Simulation summary

formula, system, method, remark, result
an O vacancy with added N near the interface of orthorhombic Hf0.5Zr0.5O2(100) on amorphous Al2O3, 0.7 Å into the amorphous Al2O3 from interface 1, HSE, one site in one model; the passivant doesn't stay bonded at the defect; this method missed its lab check, CTL (+5/+4) relative to the o-Hf0.5Zr0.5O2 VBM 1.49 eV; CTL (+5/+3) relative to the o-Hf0.5Zr0.5O2 VBM 1.54 eV
an O vacancy with added H near the interface of orthorhombic Hf0.5Zr0.5O2(100) on amorphous SiO2, 1.8 Å into the orthorhombic Hf0.5Zr0.5O2 from interface 2, HISS, one site in one model; the passivant doesn't stay bonded at the defect; its depth differs with its charge; the same calculation in HSE06 missed its lab check, CTL (+3/+1) relative to the o-Hf0.5Zr0.5O2 VBM 3.67 eV